Computed values

Ca1 Sb1 Sn2 [P4/mmm, #123], (001) biaxial strain, ε_∥ = -4.5%, ε_⊥ = 0 by DFT (LDA) (remark: doubtful) -> mean Fermi velocity ⟨v_F⟩ 8.317 10⁵ m/s, elastic strain energy 47.64 meV per atom
C1 V2 [P-3m1, #164] by DFT (LDA) (remark: doubtful) -> mean Fermi velocity ⟨v_F⟩ 2.058 10⁵ m/s
Ag1 Ru1 W2 [Cmmm, #65] by optB88-vdW (remark: doubtful) -> mean Fermi velocity ⟨v_F⟩ 4.446 10⁵ m/s
Ge2 Ir1 [P6/mmm, #191] by DFT (PBEsol) (remark: doubtful) -> mean Fermi velocity ⟨v_F⟩ 5.291 10⁵ m/s
ordered W0.5Mo0.5Ni [Pm, #6] by DFT (r2SCAN) (remark: doubtful) -> mean Fermi velocity ⟨v_F⟩ 3.290 10⁵ m/s
Ag2 Ca1 Sn1 [P4/mmm, #123] by vdW-DF3-opt2 (remark: doubtful) -> mean Fermi velocity ⟨v_F⟩ 8.399 10⁵ m/s
L12 Ni3Mn, fixed Ni3Pd cell by LAK (remark: doubtful) -> mean Fermi velocity ⟨v_F⟩ 4.365 10⁵ m/s
V1 W1 [Fd-3m, #227] by DFT (PBEsol) (remark: doubtful) -> mean Fermi velocity ⟨v_F⟩ 5.230 10⁵ m/s
Cu1 Mo1 [P21/m, #11], fixed MoAg cell by SCAN (remark: doubtful) -> mean Fermi velocity ⟨v_F⟩ 4.476 10⁵ m/s
Zr2AuCu [P4/mmm] by vdW-DF3-opt2 -> mean Fermi velocity ⟨v_F⟩ 2.608 10⁵ m/s
ordered BaSi0.5Ge0.5 [Amm2, #38] by PBEsol+D3(BJ) (remark: doubtful) -> mean Fermi velocity ⟨v_F⟩ 2.930 10⁵ m/s
orthorhombic CuTe by r²SCAN+D3(BJ) -> mean Fermi velocity ⟨v_F⟩ 7.609 10⁵ m/s